tetragonal PtCsFrH2 (P4/nmm) (4/4 superlattice) was studied in PET-MAD-S 1.6+D3(BJ) (machine-learned potential), where its E_form equals -0.4 eV/atom. Within r2SCAN, monoclinic WCrB8 (P2/m) (1/1 superlattice) is found to have an E_form of -0.2 eV/atom.